Calculations on CuAgCdGeS3Se in P1 with HSE yield a highest zone-centre vibration of the computed cell of 374.1 cm⁻¹ and an energy of mixing from Ag2CdGeS3Se and Cu2CdGeS3Se in the Cm structure of 3.575 meV/atom.